Calculated properties

r2SCAN+rVV10 gives TlThBr5 (space group Immm) an electrons per atom (filled shells, Tl 6s) of 2.0, a band centre from the valence band top (filled shells, Tl 6s) of -3.28 eV, an electrons per atom (filled shells, Tl 6p) of 0.7, an electrons per atom (filled shells, Th 6d) of 2.1, an electrons per atom (filled shells, Th 5f) of 0.6 and a band centre from the valence band top (filled shells, Th 5f) of -1.10 eV.
r²SCAN gives ScNb2Al (space group P4/mmm, no. 123) an electrons per atom (filled shells, Sc 3d) of 1.8, a band centre from the Fermi level (filled shells, Sc 3d) of -1.58 eV, an electrons per atom (filled shells, Nb 4d) of 4.3, a band centre from the Fermi level (filled shells, Nb 4d) of -1.68 eV, an electrons per atom (filled shells, Al 3p) of 2.4 and a band centre from the Fermi level (filled shells, Al 3p) of -2.33 eV.
r2SCAN+U predicts that CuCoCrO4 (space group P4_122, no. 91) has an electrons per atom (filled shells, Cu 3d) of 9.0, a band centre from the valence band top (filled shells, Cu 3d) of -5.07 eV, an electrons per atom (filled shells, Co 3d) of 7.1, a band centre from the valence band top (filled shells, Co 3d) of -3.24 eV, an electrons per atom (filled shells, Cr 3d) of 4.0 and a band centre from the valence band top (filled shells, Cr 3d) of -2.54 eV.
r2SCAN+rVV10 predicts that BaCeBr6 (space group Cc) has an electrons per atom (filled shells, Ba 5p) of 6.0, a band centre from the valence band top (filled shells, Ba 5p) of -11.37 eV, an electrons per atom (filled shells, Ce 5d) of 2.0, an electrons per atom (filled shells, Ce 4f) of 1.0, a band centre from the valence band top (filled shells, Ce 4f) of -0.71 eV and an electrons per atom (filled shells, Br 4p) of 5.4.